Computed values

Calculations on tetragonal GaCuBe2S4 (I-42m) with DFT-LDA yield a hole conductivity effective mass (directional harmonic mean) of 0.559 m_e.
With TASK, we obtain for monoclinic sulfur (C2/c) a hole conductivity effective mass (directional harmonic mean) of 0.431 m_e.
Calculations on Rb2NiCl5 (I4mm) with r2SCAN meta-GGA yield a hole conductivity effective mass (directional harmonic mean) of 1.776 m_e and a maximum site-projected spin moment of 0.853 Bohr magnetons.
Calculations on monoclinic ordered W0.5Mo0.5O3 (Pm) with DFT-LDA yield a hole conductivity effective mass (directional harmonic mean) of 1.702 m_e.
With r2SCAN meta-GGA, we obtain for orthorhombic HgAg2SI2 (Cmc21) (remark: doubtful: two programs disagree under PBEsol) a hole conductivity effective mass (directional harmonic mean) of 1.921 m_e.
With DFT (PBEsol), we obtain for monoclinic Th4PNAs2O2 (Pm) a hole conductivity effective mass (directional harmonic mean) of 0.799 m_e and a maximum zone-centre vibrational frequency of the computational cell of 470.6 cm-1.
Calculations on cubic ordered Sr0.75Ca0.25O (Pm-3m) with LDA (VWN) yield a hole conductivity effective mass (directional harmonic mean) of 0.842 m_e.
Calculations on trigonal CoSrO6At (P312) with OFR2 yield a hole conductivity effective mass (directional harmonic mean) of 3.912 m_e.
With r2SCAN meta-GGA, we obtain for BaCa4Te3Se2 (Cm) a hole conductivity effective mass (directional harmonic mean) of 0.420 m_e and a BaCa4Te5–BaCa4Se5 mixing energy (C2/m endmembers as reference) of 17.83 meV/atom.
With MVS, we obtain for cubic Hg3BeS4 (P-43m) a hole conductivity effective mass (directional harmonic mean) of 0.944 m_e.
Calculations on monoclinic Sr5N2S2 (C2/m) with DFT-LDA yield a hole conductivity effective mass (directional harmonic mean) of 2.060 m_e.
Calculations on monoclinic ordered Hf0.25Zr0.25Ti1.5Pd2InSb (C2) with HSE12 yield a hole conductivity effective mass (directional harmonic mean) of 0.712 m_e.
With optPBE-vdW, we obtain for Cs2KMoBrCl5 (I4mm) (remark: doubtful) a hole conductivity effective mass (directional harmonic mean) of 3.398 m_e.
With DFT-LDA, we obtain for hexagonal Pb2BaBr3I3 (P-6) a hole conductivity effective mass (directional harmonic mean) of 0.676 m_e.
With TASK, we obtain for tetragonal AlNi2Hf2Sb (I-42d) a hole conductivity effective mass (directional harmonic mean) of 0.713 m_e.
With r2SCAN meta-GGA, we obtain for a sheet of monoclinic Pt3HfS8 (C2/m) (number of layers: 2) a hole conductivity effective mass (directional harmonic mean) of 1.589 m_e.
Calculations on Ga2SiTe (I-42d) with vdW-DF-C09 yield a hole conductivity effective mass (directional harmonic mean) of 0.125 m_e.
With r²SCAN+D3(BJ), we obtain for Pt4Se3SO16 (Imm2) a hole conductivity effective mass (directional harmonic mean) of 2.550 m_e.
With PBEsol+D3(BJ), we obtain for tetragonal ordered CuIn0.5Al0.5Te2 (I-4) a hole conductivity effective mass (directional harmonic mean) of 0.181 m_e.
With vdW-DF2, we obtain for monoclinic BiIn3Sb2S6 (Cm) a hole conductivity effective mass (directional harmonic mean) of 0.677 m_e and an InBiS2–InSbS2 mixing energy (R3m endmembers as reference) of -2.594 meV/atom.
Calculations on monoclinic Na5HF4 (C2/m) with DFT (PBEsol) (remark: doubtful) yield a hole conductivity effective mass (directional harmonic mean) of 2.937 m_e.
Calculations on orthorhombic MgBaO2 (Pnma) with DFT (PBEsol) yield a hole conductivity effective mass (directional harmonic mean) of 1.355 m_e, an arithmetic mean of the Voigt and Reuss shear moduli of 41.20 GPa, a VRH Young's modulus of 107.8 GPa, a Hill-averaged Poisson ratio of 0.308 and a polycrystalline longitudinal sound velocity of 5.345 km/s.
With r2SCAN meta-GGA, we obtain for InAsO4 (I41/amd) a hole conductivity effective mass (directional harmonic mean) of 3.143 m_e.
Calculations on CsRb2Ag3P2 (R-3m) with DFT (PBEsol) (remark: doubtful) yield a hole conductivity effective mass (directional harmonic mean) of 0.590 m_e.